formula & case & functional & remark & result \\
\hline
gas-phase dissociative electron attachment e⁻ + ZnMePh → ZnPh + CH3⁻ & - & ωB97M-V//ωB97X-D3(BJ) & not checked against measurements & thermodynamic energy threshold E$_{thr}$ at 0 K 3.13 eV \\
antimony-doped 3C-SiC (F-43m) with [Sb_C] = 7.6×10²⁰ cm⁻³ (1.56% of that sublattice) & periodic array of neutral dopants, at the undoped r2SCAN lattice, no spin-orbit coupling & TASK on r²SCAN geometries & not checked against measurements; the valence band edge is ill-defined & calculated mean energy of the Sb p level in the gap (above the valence band edge) 0.15 eV; calculated bottom of the Sb p level in the gap (above the valence band edge) -0.49 eV; calculated top of the Sb p level in the gap (above the valence band edge) 0.37 eV; occupancy f of the Sb-p gap level 100 %; share on Sb of the Sb p level in the gap 27 % \\